{"formula": "gaseous Hf(MeCp)2Me(OMe)", "case": "name: methoxo(methyl)bis(methylcyclopentadienyl)hafnium", "xc": "G0W0@ωB97X-D3(BJ)//ωB97X-D3(BJ)", "remark": "not checked against measurements", "binding energy of occupied level 1 (counted from the highest, with levels of like energy grouped) [eV]": 8.1, "binding energy of occupied level 2 (counted from the highest, with levels of like energy grouped) [eV]": 8.6, "binding energy of occupied level 3 (counted from the highest, with levels of like energy grouped) [eV]": 9.3, "binding energy of occupied level 4 (counted from the highest, with levels of like energy grouped) [eV]": 10.1, "binding energy of occupied level 5 (counted from the highest, with levels of like energy grouped) [eV]": 10.3, "binding energy of occupied level 6 (counted from the highest, with levels of like energy grouped) [eV]": 12.3}
{"formula": "a-In–Ga–Zn–O with cation ratio In:Ga:Zn = 2:3:1", "case": "O atom (bonded to 1 In and 2 Ga; 3.26 Å from the defect) at an O vacancy (charge +2; the missing O was bonded to 1 In, 2 Ga and 1 Zn; nearest metals Zn at 2.2 Å, Ga at 2.3 Å, Ga at 2.3 Å, In at 2.5 Å and Ga at 3.3 Å)", "xc": "LAK on r2SCAN geometries", "remark": "such values missed their lab check; a learned potential made the glass; includes a lasting rearrangement of the glass", "quadrupole coupling C_Q of ¹⁷O [MHz]": 4.74}
{"formula": "ferroelectric orthorhombic (Pca2_1) Hf₀.₅Zr₀.₅O₂(111) sandwiched between short-circuited Rh(111) electrodes", "case": "6 cation planes thick, ordered alloy, fcc Rh strained to fit the film, abrupt single-domain model, polarization counted from cubic fluorite, with 1/2 N added for each outermost cation at its top interface, polarized toward the top interface", "xc": "LDA on r2SCAN+rVV10 geometries", "remark": "not checked against measurements", "shift of the top interface's electron barrier from the stoichiometric interface's [eV]": 0.19}
{"formula": "CH₂CH₂I adsorbed on the Rh(111) surface precovered with 6.0 × 10^14 Cl atoms/cm²", "case": "A = 1.01 nm²", "xc": "optB88-vdW//rev-vdW-DF2", "remark": "the same calculation in rev-vdW-DF2 missed its lab check on clean surfaces", "formation energy (against CH4(g), HI(g) and H2(g)) [eV]": 1.05}
{"formula": "α-cristobalite SiO₂(101) slab with single (Q3) silanols at a coverage of 4.9 nm⁻²", "case": "Cl atom (in C3H9ClSbSiTe; bonded to Sb) of the adsorbed product of the step O-SbCl2* + Te(SiMe3)2 → O-SbCl(Te(SiMe3))* + SiMe3Cl (earlier: SbCl3 binds at O-H and loses Cl as HCl), surface coverage 0.61 nm⁻²", "xc": "r2SCAN+rVV10", "remark": "the product may have lower forms", "bond length Cl-Sb [Å]": 2.39, "height above the adsorbate-free surface's top heavy atom [Å]": 2.3}
{"formula": "H diffusion along the coincidence interface of Rh(111) with Ta-terminated WC-type TaN(0001)", "case": "matched at 16:13 surface cells, rotated by 13.9°, TaN strained by 1.5% and 1.5%", "xc": "DFT-PBEsol", "remark": "the same calculation in r2SCAN missed its lab check; an idealized interface", "migration barrier of the interstitial H (along [-101]) [eV]": 0.64, "migration barrier of the interstitial H (along [1-21]) [eV]": 0.64}
{"formula": "the aqueous oxidation of the Si-As bond of SiH2(OH)-AsH2 (a cluster model of arsenic-doped silicon) by H2O2 with HF", "case": "3 further explicit waters, etchant at 1 mol/L, its parts already together, multistep oxidation", "xc": "r2SCAN-D4/SMD//B3LYP-D4", "remark": "this method missed its lab check", "Gibbs energy barrier at 25 °C (largest rise from the reactants or any minimum reached first) [kJ/mol]": 49.2, "log10 of the Eyring rate per bond in s⁻¹ (25 °C, 1 mol/L of preassociated etchant)": 4.2}
{"formula": "cubic AuAl₂ (purple plague)", "sg": "Fm3̄m", "case": "In solute, chemical potentials bounded by the elemental phases or spontaneous vacancy formation, competing compounds not considered", "xc": "PBEsol on r2SCAN geometries", "remark": "the same calculation in r2SCAN missed its lab check", "equilibrium activation energy of diffusion by Al vacancies, from its most stable site (Au-rich) [eV]": 2.02, "equilibrium activation energy of diffusion by Al vacancies, from its most stable site (Al-rich) [eV]": 2.70}
{"formula": "Si(100)-(2×1):F with F–Si–Si–F dimers", "case": "Si atom (in SiH4, which has no bond to the surface; bonded to 4 H) of reacted Si2H6 (split into H4Si (with no bond to the surface) and FH2Si (with F from the slab, on Si)), surface coverage 0.85 nm⁻²", "xc": "PBEsol ΔSCF on r2SCAN+rVV10 geometries", "remark": "not checked against measurements; other products may be lower", "core-level Si 2p3/2 binding-energy shift (relative to Si bonded to 3 H and Si in gaseous Si2H6) [eV]": -0.17}
{"formula": "3C-silicon carbide", "sg": "F4̄3m", "case": "C self-interstitial, net magnetization 0 μB (q = +2), 1 μB (q = +1)", "xc": "HISS + one-dimensional multiphonon theory with HSE06 coupling", "remark": "the carrier changes its orbital on the way; from an extrapolated curve; other routes probably dominate; such values missed their lab check badly, and real capture can be far faster", "direct multiphonon capture cross-section at 300 K (electron capture at charge +2) [cm²]": 6e-20}
{"formula": "C_O with added F near the a-SiO₂/a-InGaZnO₄ interface", "case": "within non-crystalline InGaZnO₄, 1.7 Å from interface no. 1", "xc": "DFT-HSE06", "remark": "one site in one model; the passivant doesn't stay bonded at the defect", "net spin moment (charge state +4) [μB]": 1, "largest Hirshfeld spin of one atom, on C (charge state +4) [μB]": 0.53}
{"formula": "the gas-phase ligand exchange MoCp2Cl2 + SiH3N(CH3)2 → Mo(N(CH3)2)Cp2Cl + SiH3Cl", "xc": "PW6B95-D3(BJ)//ωB97X-D3(BJ)", "remark": "not checked against measurements; part of the path wasn't followed, so the barrier may be higher", "transition-state enthalpy at 298 K (relative to the separated reactants, singlet path, step 2 of 2) [kJ/mol]": 89.9}
{"formula": "wurtzite indium nitride", "case": "interstitial O atom, q = +1, spin 1/2, defects at 1×10²⁶ m⁻³, phonon-electron scattering omitted, mean over crystal directions", "xc": "r2SCAN + T-matrix and Boltzmann transport", "remark": "this method missed its lab check on dopants that give free carriers; the defect's scattering is probably a little low; leaves out scattering by the defect's spin or reorientation; rough, as an atom is too loosely held to be harmonic", "reduction of the lattice thermal conductivity at 300 K [%]": 53, "added thermal resistivity at 300 K [m K/kW]": 9.6}
{"formula": "interstitial H in amorphous Sn-Zn oxide (Sn:Zn = 1:1)", "case": "155-atom sample no. 2, Fermi level at the conduction band minimum, against ½H2", "xc": "DD-PBE0", "remark": "a learned potential made the glass; not checked against measurements; includes a lasting rearrangement of the glass", "formation energy at the most stable site (charge -1, as a hydroxyl beside two trapped electrons) [eV]": -0.54}
{"formula": "zinc-blende gallium antimonide", "case": "interstitial H atom neighboring a Sb-site vacancy, charge 0, Cs symmetry, local vibrational mode: the 2nd highest of 3, a bend or wag of H across its bond to Ga", "xc": "HSE06 at r2SCAN's lattice", "harmonic wavenumber (64-site cell, one k-point) [cm-1]": 471}
{"formula": "α-AlF₃(011̄2) with a single AlF₃ ad-unit", "case": "reaction Al* + 3 F* + 3 NH3(g) → Al(NH2)3(g) + 3 HF(g) at the added Al atom (originally bonded to 5 F), cell area 1.92 nm²", "xc": "HSE06-D3(BJ)//r2SCAN+rVV10", "remark": "r2SCAN+rVV10 missed its lab check on which materials etch", "overall reaction energy per atom removed [eV]": 6.05}
{"formula": "(100) ScF₃ at the fivefold site", "case": "ligand transfer F* + Si(CH3)3(NMe2) → NMe2* + SiF(CH3)3, which hands NMe2 to a top Sc atom (originally bonded to 5 F), cell area 1.62 nm²", "xc": "ωB97M-V//r2SCAN+rVV10", "remark": "r2SCAN+rVV10 missed its lab check on barriers; the product has a lower form", "overall barrier (largest rise from any state to a later one, desorption included) [eV]": 2.67}
{"formula": "attack of HF₂⁻(aq) that breaks the In–O bond of In(OH)₂(H₂O)-OSi(OH)₃ (a cluster representing indium silicate)", "case": "3 additional explicit water molecules, 1 M etchant, pathway in which the metal first binds the incoming group", "xc": "ωB97M-V/C-PCM//B3LYP-D4", "remark": "this method missed its lab check; the change with temperature is unreliable; the metal has fewer neighbors than in many solids, so may react far more easily than its film; the metal may hold too few waters; ωB97M-V's barriers on metals are below measured ones; forms with a further bridge, which can be much lower, were left out", "log10 of the Eyring rate per bond in s⁻¹ (80 °C, 1 mol/L of etchant)": 8.1}
{"formula": "MgAl2O4 spinel", "sg": "Fd-3m", "case": "Mn on Al's site", "xc": "DD-RSH-CAM", "remark": "this charge state isn't settled", "distance from the Mn atom to its nearest neighbour, O (charge +4) [Å]": 1.88, "displacement of the Mn atom from the lattice site (charge +4) [Å]": 0.01, "distance from the Mn atom to its nearest neighbour, O (charge +1) [Å]": 1.88, "displacement of the Mn atom from the lattice site (charge +1) [Å]": 0.00, "distance from the Mn atom to its nearest neighbour, O (charge 0) [Å]": 1.94, "displacement of the Mn atom from the lattice site (charge 0) [Å]": 0.00}
{"formula": "oxidation of the Si-Si bond in the silicon cluster model SiHF₂-SiH₃ by aqueous H₂O₂/HCl", "case": "1 mol dm⁻³ preassociated etchant, 3 further water molecules treated explicitly, oxidation in more than one elementary step", "xc": "r2SCAN-D4/SMD//B3LYP-D4", "remark": "this method missed its lab check", "Gibbs energy of the reactant complex relative to the separated reactants (25 °C) [kJ/mol]": 21.5, "Gibbs energy of the intermediate relative to the separated reactants (adduct, 25 °C) [kJ/mol]": 35.4, "Gibbs energy of the second transition state relative to the separated reactants (2 Si-O bonds form, Si-Si breaks, O-O breaks and H transfer, 25 °C) [kJ/mol]": 37.5, "Gibbs energy of the product complex relative to the separated reactants (25 °C) [kJ/mol]": -529.1}
{"formula": "cubic BN (boron nitride)", "sg": "F4̄3m", "case": "interstitial He atom, in the lowest-lying minimum on its diffusion path", "xc": "DFT-r2SCAN", "remark": "not checked against measurements", "relaxation volume (charge 0) [Å³]": 4.1}
{"formula": "amorphous indium zinc oxide with an atomic In:Zn ratio of 1:2", "case": "Zn atom (bonded to 4 O; 3.93 Å from the defect) at interstitial H (charge -1; as H on metal; nearest metals Zn at 1.7 Å, In at 2.0 Å, Zn at 2.7 Å, In at 2.8 Å and Zn at 2.9 Å)", "xc": "DFT-r2SCAN", "remark": "not checked against measurements; a learned potential made the glass; usually not the lowest form at this charge; includes a lasting rearrangement of the glass; without the cell's charged background, about 0.2 eV higher per unit of positive charge; with the core hole its sign may differ", "initial-state Zn 1s binding-energy shift (relative to its element's mean in the defect-free film) [eV]": -0.19, "initial-state Zn 1s binding-energy shift (relative to the same atom without the defect) [eV]": 0.01}
{"formula": "transition state in the aqueous oxidation of the Si-Ge bond of SiH-Ge at a corner of a ten-atom cage cut from silicon and capped with H, as on a (111) face, with Si elsewhere (a cluster model of SiGe) by peracetic acid", "case": "3 further explicit waters, etchant at 1 mol/L, one-step oxidation; at this point: Si-O forms, Ge-O forms, Si-Ge breaks, O-O breaks and H transfer", "xc": "B3LYP-D4/C-PCM", "Si-Ge distance (bond to the leaving group) [Å]": 2.505, "magnitude of the imaginary frequency [cm-1]": 499, "Si-O distance (forming bond) [Å]": 1.825, "angle between the forming bond and the bond to the leaving group [degrees]": 73}
{"formula": "CuAu-type In₀.₅Ga₀.₅As", "case": "In-site vacancy neighboring Te incorporated on the As sublattice, ordered model with indium and gallium on alternate (001) planes (actual alloy mostly disordered), defect charge -2", "xc": "DFT-r2SCAN", "Bader charge of As (mean over 2 atoms 4.3 Å from the defect's centre) [e]": -0.70, "Bader charge of Ga (mean over 2 atoms 4.3 Å from the defect's centre) [e]": 0.64, "Bader charge of In (one atom 4.9 Å from the defect's centre) [e]": 0.68, "Bader charge of Ga (mean over 2 atoms 5.0 Å from the defect's centre) [e]": 0.64}
{"formula": "the reaction SiH3Cl* → SiH2Cl* + H* on Si-terminated TaSi2(10-12) precovered with 3.9 N(CH3)2 per nm²", "case": "1.53 nm² cell", "xc": "optB88-vdW//rev-vdW-DF2", "remark": "the same calculation in rev-vdW-DF2 missed its lab check on clean surfaces' barriers; the saddle has no imaginary mode on a rigid slab; the layer rearranges into a higher form than its reference, and a lower one may exist; any barrier to entering the layer is left out", "energy of the transition state relative to the gas-phase reactant [eV]": -0.10}
{"formula": "silylation channel of the gas-phase MoCl₅ + Si₂Cl₆ reaction leading to Mo(SiCl₃)Cl₄ + SiCl₄", "xc": "ωB97M-V//ωB97X-D3(BJ)", "remark": "not checked against measurements; an atom bridges the metal and another atom in the product", "reaction enthalpy at 298 K [kJ/mol]": -58.0, "Gibbs energy of reaction at 100 °C and 1 bar [kJ/mol]": -53.3, "Gibbs energy of reaction at 200 °C and 1 bar [kJ/mol]": -52.7, "Gibbs energy of reaction at 300 °C and 1 bar [kJ/mol]": -52.2, "Gibbs energy of reaction at 400 °C and 1 bar [kJ/mol]": -51.9}
{"formula": "a rearranged form of fluorinated α-Al2O3(1-102), with terminal F and bridging F, after adsorbing 6.6 HF per nm²", "case": "1.22 nm² cell", "xc": "HSE06//r2SCAN+rVV10", "remark": "a rebuilt layer, which a real surface needn't reach", "shift of the vacuum level from the unmodified surface (against the potential deep in the slab) [eV]": -0.48}
{"formula": "clean (101)-oriented anatase-type TiO₂ surface", "case": "surface O atom (bonded to 2 Ti, and to Si of the adsorbate; level with the adsorbate-free surface's top heavy atom; one of 2 alike) beside the adsorbed product of the step SiH3* → SiH2* + H* (earlier: SiH3(NiPr2) dissociates at its bond to NiPr2), surface coverage 0.86 nm⁻²", "xc": "r2SCAN+rVV10", "remark": "the product may have lower forms", "shortest bond length O-Ti [Å]": 1.98, "longest bond length O-Ti [Å]": 2.14, "bond length O-Si (to the adsorbate) [Å]": 1.64}
{"formula": "Ti_Sc at the Al₃Sc(111)/α-quartz SiO₂(0001) coincidence interface with O-terminated SiO₂", "case": "interfacial solute density of one atom per 0.87 nm², 3:4 surface cells in coincidence at 30°, SiO₂ side strained by 1.7% and 1.7%", "xc": "RPBE", "remark": "not checked against measurements; an idealized interface, with no sites tried inside the SiO2; the partner has distorted; a lower structure may exist", "segregation energy from a substitutional site in bulk Al3Sc (negative if bound) (most stable site) [eV]": -0.19}
{"formula": "bare θ-TaN(0001), ending in Ta", "case": "etch step HF(g) → F (on 3 Ta) + H (on 3 Ta) (HF breaking its H-F bond), 0.89 nm² cell", "xc": "rev-vdW-DF2//r2SCAN+rVV10", "remark": "not checked against measurements; its electronic state is in doubt; the surface is metastable, as it has a lower form", "adsorption energy before reaction (negative if bound) [eV]": -0.36, "reaction energy (from the separated reactants to the product) [eV]": -3.26}
{"formula": "single F atom adsorbed on Au(100)", "xc": "r2SCAN+rVV10", "remark": "this method missed its lab check on barriers", "hopping diffusion barrier in the easiest direction [eV]": 0.136}
{"formula": "amorphous gallium zinc oxide with an atomic Ga:Zn ratio of 1:1", "case": "O atom (of a hydroxyl; neighbours Ga at 1.88 Å (which has 5 O), Zn at 2.12 Å (4 O); H at 0.970 Å; 0.97 Å from the defect) at interstitial H (charge +1; as a hydroxyl; nearest metals Ga at 2.4 Å, Zn at 2.7 Å, Ga at 2.8 Å, Zn at 2.8 Å and Ga at 3.4 Å)", "xc": "LAK with a full core hole on r2SCAN geometries", "remark": "such values missed their lab check; a learned potential made the glass", "shift of the onset of the O K-edge absorption (relative to the same atom without the defect) [eV]": 1.81, "shift of the centroid of the O K-edge absorption (relative to the same atom without the defect) [eV]": 0.60}